Simulation summary

r2SCAN, for the best-conducting or the mean polarisation run on AlB2-type uranium disilicide (remark: above a zero of ε1 at 0.88 eV that is too damped to count) finished: first plasmon energy E_p (best-conducting or mean polarisation) = 16.60 eV
PBEsol, quasi-harmonic to first order run on Zr2SnSb3 (space group P-4m2, tetragonal) finished: DFT-PBEsol average linear TEC in the range 300–1000 K = 11.4 ppm/K, orientationally averaged linear TEC α at T = 300 K (GGA-PBEsol) = 10.9 ppm/K, average Grüneisen parameter at 300 K (PBEsol) = 1.79